formula & system & theory & remark & result \\
\hline
bare iridium (111) substrate & band of the in-plane vibration of H bonded to three Ir (the 3rd highest in wavenumber of 3 such; one mode per cell) at the reacting site after the step SiH3* → SiH2* + H* (earlier: SiH4 dissociates at its bond to H), computational cell 1.0 nm² in area & PBEsol & such values missed their lab check in r2SCAN+rVV10; one H had left the Si atom beforehand, which the equation doesn't show; the product may have lower forms & harmonic vibrational wavenumber ν̃ 444 1/cm \\
β-silicon nitride & silicon-on-nitrogen antisite defect adjacent to germanium replacing silicon, charge +2, Cs symmetry, local vibrational mode: the 2nd highest of 3, mostly of atoms other than the defect's Si, in a phonon gap & HSE06 at r²SCAN's lattice & its lab check passed, but had no case like this & ω$_{harm}$ 811 1/cm \\